Calculated properties

PW91 predicts that Ba$_{3}$O$_{2}$S (I4/mmm) (remark: doubtful) has a hole effective mass (harmonic mean over directions) of 1.191 m₀.
GLLB-SC predicts that Cd$_{2}$ZnCl$_{6}$ (P$\bar{3}$m1) (uniaxially strained by +3% along [11$\bar{2}$0]) (remark: doubtful) has a hole effective mass (harmonic mean over directions) of 1.471 m₀.
rSCAN gives Hf$_{3}$N$_{2}$O$_{3}$ (Cmcm) (pressure: 4 GPa) a hole effective mass (harmonic mean over directions) of 0.990 m₀.
PBE predicts that Rb$_{2}$Sn$_{2}$O$_{3}$ (R$\bar{3}$m) (in the K$_{2}$Sn$_{2}$O$_{3}$ lattice) has a hole effective mass (harmonic mean over directions) of 0.196 m₀.
PBE+D3(BJ) gives ordered GaSe$_{0.875}$S$_{0.125}$ (P3m1) ((0001) biaxial strain, ε = -1.2%) a hole effective mass (harmonic mean over directions) of 0.266 m₀, a strain energy E$_{s}$ of 2.754 meV/atom and a mean in-plane stress σ$_{∥}$ (positive = tensile) of -1.433 GPa.
r2SCAN+D3(BJ) gives CdSn2ZnO4 (Imm2) (at 1.5 GPa) a hole effective mass (harmonic mean over directions) of 0.520 m₀.
PBE+D3(BJ) gives ordered Ga$_{0.5}$Al$_{0.5}$P (R3m) a hole effective mass (harmonic mean over directions) of 0.266 m₀.
r2SCAN+D3(BJ)-ATM gives AgCd2CCl (Imma) (Ima2 order) a hole effective mass (harmonic mean over directions) of 1.118 m₀ and an E − E(P4mm ordering) of -11.09 meV/atom.
PBEsol predicts that Sc$_{2}$InY$_{2}$N$_{5}$ (Immm) has a hole effective mass (harmonic mean over directions) of 0.425 m₀.
PBEsol predicts that Ba$_{2}$HfPbO$_{6}$ (I4/m) (remark: doubtful) has a hole effective mass (harmonic mean over directions) of 2.533 m₀.
PBEsol predicts that ordered Hf$_{0.25}$Zr$_{0.75}$S$_{2}$ (I$\bar{4}$2m) (pressure: 1.5 GPa) has a hole effective mass (harmonic mean over directions) of 0.389 m₀.
r2SCAN predicts that Ga$_{6}$PAs$_{5}$ (P3m1) ((10$\bar{1}$0) biaxial strain, ε = -2.4%) has a hole effective mass (harmonic mean over directions) of 0.186 m₀, a strain energy E$_{s}$ of 14.59 meV/atom and a mean in-plane stress σ$_{∥}$ (positive = tensile) of -4.358 GPa.
rev-vdW-DF2 predicts that GeBi2Te4 (R-3m) (+2% biaxial strain in the (0001) plane, other dimensions held) has a hole effective mass (harmonic mean over directions) of 0.124 m₀.
PBE predicts that orthorhombic magnesium silicon nitride (Pna2$_{1}$) has a hole effective mass (harmonic mean over directions) of 1.450 m₀.
PBE+D3(BJ) predicts that AlB$_{5}$N$_{6}$ (Amm2) (remark: doubtful) has a hole effective mass (harmonic mean over directions) of 1.133 m₀.
r2SCAN predicts that aluminum oxide (Pnnm) (remark: doubtful) has a hole effective mass (harmonic mean over directions) of 2.368 m₀.